First-principles data

NbNi2 (I4/mmm), neutral missing Nb atom (VNb), 27-site supercell
functional: mBEEF
average DOS within approximately ±0.4 eV of the Fermi level: 0.814 states/eV per atom